DFT results

According to AM05, a (110)-oriented surface of SrCaN in P2/m, No. 10 (12.6 Å film) (remark: doubtful: it includes the strain energy of another functional's geometry) has a surface energy σ of 0.72 J/m². At the vdW-DF2 level, a (100)-oriented surface of rutile VO2 in P42/mnm, No. 136 (9.1 Å film) (remark: doubtful: it includes the strain energy of another functional's geometry) shows a surface energy σ of 0.72 J/m². According to r2SCAN, a (100)-oriented surface of ZrTaIr2Si2 in Pmn21, No. 31 (5.8 Å film) has a surface energy σ of 2.79 J/m². According to MEAM (force field), a (001)-oriented surface of CoPd in Fd-3m, No. 227 (7.5 Å film) has a surface energy σ of 1.99 J/m². At the PBEsol level, the (010) surface of InGa3N4 in Cm (4.9 Å film) shows a surface energy σ of 1.72 J/m². At the SevenNet-0 (machine-learned potential) level, a (11-20)-oriented surface of PtAgCu3 in R3m, No. 160 (5.5 Å film) shows a surface energy σ of 1.39 J/m². At the PBE level, the (010) surface of FeAsS in P21/c (14.0 Å film) (remark: doubtful: it includes the strain energy of another functional's geometry) shows a surface energy σ of 1.17 J/m². At the PBE level, a (110)-oriented surface of ScTaFe in Fmmm, No. 69 (6.8 Å film) (remark: doubtful: it includes the strain energy of another functional's geometry) shows a surface energy σ of 2.15 J/m². At the PET-MAD-S 1.6 (machine-learned potential) level, a (001)-oriented surface of rocksalt NbC in Fm-3m, No. 225 (6.7 Å film) shows a surface energy σ of 1.50 J/m². As measured, NbC (Fm-3m) has a mean surface energy of 2.35 J/m². At the PBE level, a (010)-oriented surface of HfZrTiN3 in Imm2, No. 44 (9.0 Å film) shows a surface energy σ of 1.39 J/m². According to PBE, a (001)-oriented surface of GaHg in P213, No. 198 (11.4 Å film) has a surface energy σ of 0.05 J/m². At the PBE level, a (100)-oriented surface of Ag2CuSn in Pmn21, No. 31 (7.1 Å film) shows a surface energy σ of 0.63 J/m².